Simulation summary

Compound & Symmetry & Method & Result \\
\hline
cadmium oxyorthosilicate & P4/nmm, No. 129 & r2SCAN & m* of holes parallel to the (001) plane 1.4 mₑ; hole effective mass along the c axis 3.0 mₑ \\
Li$_{2}$PHSe$_{4}$ & Pmn2$_{1}$, No. 31 & r2SCAN & m*$_{h}$,b 0.74 mₑ; m$_{h}$* (∥ a) 1.1 mₑ; hole effective mass along the c axis 2.9 mₑ \\
anti-K2NiF4-type Sr$_{4}$P$_{2}$O & - & r2SCAN+rVV10 & m* of holes parallel to the (001) plane 1.5 mₑ; hole effective mass along the c axis 0.80 mₑ \\
Tm$_{10}$S$_{19}$ & P4$_{2}$/n, No. 86 & r2SCAN & m* of holes parallel to the (001) plane 0.86 mₑ \\
CsNaCdS$_{2}$ & I-4m2, No. 119 & r2SCAN+rVV10 & m* of holes parallel to the (001) plane 3.6 mₑ; hole effective mass along the c axis 0.66 mₑ \\
C$_{12}$H$_{38}$CuN$_{16}$O$_{12}$ & P-1, No. 2 & r2SCAN+rVV10 & hole effective mass at 3° from [101] 42 mₑ \\
tantalum oxide trifluoride & P4$_{2}$/mnm, No. 136 & r2SCAN+rVV10 & hole effective mass along the c axis 0.60 mₑ \\
La$_{3}$AlSe$_{6}$ & Cmc2$_{1}$, No. 36 & r2SCAN+rVV10 & hole effective mass along the c axis 0.56 mₑ; m*$_{h}$,b 5.5 mₑ; m$_{h}$* (∥ a) 6.0 mₑ \\